Computed values

At the DFT-PBEsol level, Ir3Al4 (C2/m) shows a volume of 16.8 Å³ per atom.
At the DFT-PBEsol level, Pd4GeSi (P-6m2) (at 1.5 GPa) shows a density of states within about 0.2 eV of the Fermi level of 0.506 states/eV per atom.
According to PBE+D3(BJ), BiSbTe3 (Pmc21) (+1.6% biaxial strain in the (001) plane) has a longest distance from Sb to its first shell of neighbours of 3.301 Å and a strain normal to the (001) plane of -1.663 %.
At the r²SCAN+D3(BJ) level, MgZn3S4 (P3m1) (+0.75% biaxial strain in the (0001) plane) (remark: without LO-TO splitting) shows a highest zone-center phonon of 398 cm⁻¹.